Calculated properties

A surface Al atom (bonded to 6 Ni and 3 Al, and to Cl of the adsorbate; 0.1 Å above the adsorbate-free surface's top heavy atom; one of 4 alike) beside intact adsorbed HfCl4 on clean NiAl(110) surface (coverage 1.08 per nm²) was studied in PBEsol ΔSCF on r²SCAN+rVV10 geometries (remark: its lab check passed, but had no case like this; its calibration, in a metal, may not carry over), where its Al 2p3/2 XPS peak position on a Fermi-referenced binding-energy scale calibrated with one measured line equals 72.80 eV.
Within HSE06 ΔSCF on r²SCAN+rVV10 geometries, a surface Al atom (bonded to 3 O, and to C of the adsorbate; 0.5 Å above the adsorbate-free surface's top heavy atom) beside reacted ZnEt2 (split into C2H5Zn (on O) and C2H5 (on Al)) on bare α-Al2O3(0001) (coverage 0.73 per nm²) (remark: its lab check passed, but had no case like this; its calibration, in a metal, may not carry over; other products may be lower) is found to have an E_B(Al 2p3/2) (adsorbate-free surface E_vac = 0, calibrated to one experimental line) of 77.19 eV.
Within r²SCAN ΔSCF on r²SCAN+rVV10 geometries, a surface Al atom (bonded to 3 N, and to F of the adsorbate; level with the adsorbate-free surface's top heavy atom; Al-N 1.82 to 2.05 Å, Al-adsorbate F 1.76 Å) beside intact adsorbed WF6 on clean AlN(10-10) surface (coverage 1.08 per nm²) (remark: its lab check passed, but had no case like this; partly dissociated, with a bond stretched by over 18%; its calibration, in a metal, may not carry over; at best metastable, as a reacted form is lower) is found to have an E_B(Al 2p3/2) (adsorbate-free surface E_vac = 0, calibrated to one experimental line) of 79.25 eV.